BEEF-vdW gives MgBa3Ge2 (Ibam, orthorhombic) (remark: doubtful: it includes the strain energy of another functional's geometry) a formation energy from the elements of -0.47 eV/atom.
PBEsol predicts that Cu4Ni2Sc (I4/mmm, tetragonal) has a formation energy from the elements of -0.15 eV/atom.
rVV10 predicts that Hf4Te5S3 (Cm, monoclinic) has a formation energy from the elements of -1.09 eV/atom.
PET-OMat-S (machine-learned potential) predicts that SnRh2Mg4Ge (P-6m2, hexagonal) has a formation energy from the elements of -0.45 eV/atom.
PBEsol predicts that Pt2Ti2Mg (P4/mbm, tetragonal) has a formation energy from the elements of -0.77 eV/atom.
PBEsol gives CoPt2Rh12 (I4/m) a formation energy from the elements of 0.00 eV/atom.
LDA predicts that GaAl2Sb3 (Cc) (remark: doubtful: it includes the strain energy of another functional's geometry) has a formation energy from the elements of -0.13 eV/atom.
PET-MAD-S 1.6 (machine-learned potential) gives Pd10InHgSe2 (I4/mmm) a formation energy from the elements of -0.33 eV/atom.